DFT results

PBEsol+D3(BJ)-ATM run on ZnSnF6 in Fm-3m finished: energy of formation = -2.40 eV per atom
rev-vdW-DF2 run on HfTi2S5Se in P3m1 finished: energy of formation = -1.55 eV per atom
PET-OMat-S (machine-learned potential) run on Ca3W2As6 in I4/mmm finished: energy of formation = -0.41 eV per atom
rSCAN run on Ta2WCu in Fm-3m (remark: doubtful: it includes the strain energy of another functional's geometry) finished: energy of formation = 0.11 eV per atom